At the PBE level, H5 Mg1 Rb3 in I4/mcm, No. 140 shows a ΔE_f of -0.20 eV per atom.

At the r2SCAN level, Co1 La1 Mn1 O6 Y1 in P-1, No. 2 shows a mean atomic volume of 11.4 A^3/atom.

According to PBEsol, Al1 Co1 Si1 in Pnma, No. 62 has a net spin moment of 0.00 μB per atom.

At the r2SCAN level, Ba1 Gd2 O4 in Cmcm, No. 63 shows a mean atomic volume of 16.4 A^3/atom.

At the r2SCAN level, Eu2 O5 Ti1 in P21/m, No. 11 shows a net spin moment of 1.50 μB per atom.

According to r2SCAN, Mn1 Sb1 V1 in P4/nmm, No. 129 has a net spin moment of 0.00 μB per atom.

At the r2SCAN level, BaNiTiSeS2 in Cmcm (no spin) shows a ΔE_f of -1.50 eV per atom.

As measured, Ru1 Se2 (Pa-3) has an optical gap of 1.0 eV (300 K, direct). According to HSE06, Ru1 Se2 in Pa-3, No. 205 has a calculated VBM–CBM gap of 1.26 eV.

According to HSE06, KLuNb2O7 in I-4m2 has a mean atomic volume of 13.5 A^3/atom.

At the r²SCANh level, Ba2SrWO6 in I4/m shows a ΔE_f of -2.98 eV per atom.

Experiment gives Li2EuGeS4 (I-42m) a density of 3.694 g/cm³ (tetragonal, 173 K, calculated from X-ray cell). At the r²SCAN+rVV10 level, Li2EuGeS4 in I-42m shows a calculated density of 3.77 g/cm^3, a formation energy ΔE_cp relative to the most competing phases of -27 meV per atom and a cohesive energy of 4.18 eV per atom.

According to r²SCAN+rVV10, Bi1 La3 S6 in P21/m, No. 11 (gap: HSE06, wavelength: 589, thickness: 500) has a calculated Kane energy E_P of the lowest direct interband transition of 0.00 eV.

According to r²SCAN+rVV10, Co1 F8 V1 in P21, No. 4 has a calculated density of 3.36 g/cm^3, a formation energy ΔE_cp relative to the most competing phases of 9 meV per atom and a cohesive energy of 4.34 eV per atom.

According to HSE06, Co1 Ga2 O7 Sr2 in P-421m, No. 113 has a ΔE_f of -2.07 eV per atom.

According to r²SCAN+rVV10, Cd3 Cu2 Se4 in P-4m2, No. 115 has a mean atomic volume of 24.1 A^3/atom.

At the vdW-DF3-opt2 level, Ac1 Br1 O1 in P4/nmm, No. 129 shows a ΔE_f of -3.15 eV per atom.